Computed values

An O atom (bonded to 2 Ga and 1 Zn at 1.82 to 2.05 Å) in gallium zinc oxide (amorphous, 5 Ga per 1 Zn) (defect-free, quenched sample 8) was studied in LAK on r2SCAN geometries (remark: such values missed their lab check; a learned potential made the glass; the sign means little, as η is near 1), where its C_Q (e²qQ/h) of ¹⁷O equals -4.61 MHz.
A Ta–vacancy defect pair (Ta_Zr–v_O) in monoclinic zirconium(IV) oxide in P21/c (charge -3, on the O site with 3 Zr at 2.05 to 2.16 Å, atom: O with 3 Zr at 2.07 to 2.29 Å and 1 Ta at 2.15 Å, 2.1 Å from the defect) was studied in PBEsol ΔSCF on r2SCAN geometries (remark: such values missed their lab check), where its oxygen 1s core-electron binding energy minus its value at the same site in the defect-free lattice equals -0.56 eV and its O 1s XPS chemical shift vs. the mean of all oxygen sites in the defect-free crystal equals -0.34 eV.
the gas-phase protolysis Ta(CH3)(OH)2Cl2 + H2O → Ta(OH)3Cl2 + CH4 was studied in r2SCAN-D4//ωB97X-D3(BJ) (remark: the same calculation in ωB97M-V missed its lab check on transition metals' reaction enthalpies), where its enthalpy of reaction at 298 K equals -144.4 kJ mol⁻¹.
Within ωB97M-V/SMD//B3LYP-D4 with no outer waters, the [Ca(C2HO4)(H2O)6]⁺ cation in water (dodecahedral, singlet, ligand bound by 2 carboxyl O, protonated at carboxyl O; ligand, in any protonation state: oxalate) is found to have a highest occupied orbital eigenvalue εH of -10.271 eV, an E_LUMO (possibly a diffuse state) of 0.408 eV, a solvation energy from a continuum solvent model of -404.0 kJ mol⁻¹ and a dipole moment (origin at the center of mass) of 20.44 D.
gaseous CrO2(OH)(OtBu)⁺ (doublet, cation of: (tert-butoxo)(hydroxo)dioxochromium) was studied in ωB97X-D3(BJ) (remark: the ion is at best metastable), where its zero-point vibrational energy (ZPVE) equals 3.964 eV.
The reaction Zr* + F* + CH3OH(g) → Zr(OCH3)* + HF(g) at a top Zr atom (originally bonded to 6 F) on amorphous ZrF4 (1.39 nm² cell) was studied in HSE06-D3(BJ)//r2SCAN+rVV10 (remark: not checked against measurements; one site of one small amorphous model), where its ΔE of ligand uptake equals -0.02 eV.
Within r2SCAN+rVV10, a shorted FeCAP made of (111)-oriented Pca21 Hf0.5Zr0.5O2 and Ru(0001) electrodes (6 cation planes thick, ordered alloy, hcp Ru strained to fit the film, abrupt single-domain model, polarization counted from cubic fluorite, with Mo in place of all the outermost cations and 1 O added for each outermost cation at its top interface, polarized toward the top interface) (remark: not checked against measurements; the film became distorted at an interface) is found to have an out-of-plane polarization change ΔPz from cubic fluorite to the film-center structure at zero field of 42.1 μC cm⁻², a relative change in out-of-plane lattice spacing from bulk to film center at the same in-plane lattice of -0.9 % and an average out-of-plane polar cation–anion displacement in the bulk of 0.17 Å.
Within r2SCAN+rVV10, initially bare anatase TiO2(001), after adsorbing 5.5 HCl per nm² (1.28 nm² cell) (remark: a rebuilt layer, which a real surface needn't reach; from a provisional projection; the starting surface has a lower form) is found to have a mean Cl-Ti ICOHP for added chlorine bonded to 1 Ti of -3.26 eV and an ICOBI bond index of the Cl–Ti bonds, averaged over added Cl with Ti coordination number 1 of 0.61.
An ordered monolayer of the alcohol C4H10O (R-OH → RO* + ½ H2, R = butyl) on bare Al(111) substrate (3.63 molecules per nm², 1 per cell) was studied in optB88-vdW on rev-vdW-DF2 geometries (remark: not checked against measurements; a thicker slab binds a little more weakly), where its ΔE_rxn per molecule (vs uncoated surface + gas, negative if favourable) equals -1.61 eV.
Within LAK on r2SCAN geometries, a Zn atom (bonded to 4 O at 1.91 to 2.00 Å) in amorphous Ga-Zn oxide (Ga:Zn = 1:2) (defect-free, quenched sample 3) (remark: such values missed their lab check; a learned potential made the glass) is found to have a ⁶⁷Zn NMR quadrupolar coupling parameter C_Q of 15.3 MHz.
Within r2SCAN meta-GGA, cleavage through a sheet of interstitial N in the (100) plane of Mo (molybdenum) in Im-3m (2.52 N per nm² or 1 per 4 primitive cells of the plane, neutral cell, cut between atomic planes 1.58 Å apart, with N on the relaxed surface after cleaving) (remark: r2SCAN probably overstates the clean faces' magnetism) is found to have a work function (of the face with N) of 3.81 eV.
One impact of a neutral 50 eV Ar atom on fluorinated monoclinic HfO2(-111) surface with 18.3 F atoms per nm² (incident along the normal, aimed at a point 0.1 Å from the highest Hf atom, on a line that passes 0.54 Å from F 1.8 Å above the top and 0.10 Å from Hf at the top, slab at 0 K, depths below the host's highest atom, negative above it) was studied in r2SCAN molecular dynamics (remark: the total energy wasn't well conserved; one trajectory, not a mean), where its potential energy gain after 0.8 fs equals 0.00 eV, its potential energy gain after 5 fs equals 0.14 eV, its potential energy gain after 9.2 fs equals 1.97 eV, its potential energy gain after 13.7 fs equals 11.66 eV, its potential energy gain after 16.8 fs equals 16.76 eV and its potential energy gain after 20.1 fs equals 11.33 eV.